Simulation summary

methylated amorphous SiO2 (a model of SiOCH), with 2.8 Si-CH3 and 1.4 OH per nm², reaction O-H* + MoF6 → O-MoF5* + HF, 1.45 nm² cell by r2SCAN+rVV10 (remark: one patch of a glass that a learned potential made; the slab may have a lower form) → r(Mo–O) for the bond formed, product structure 1.83 Å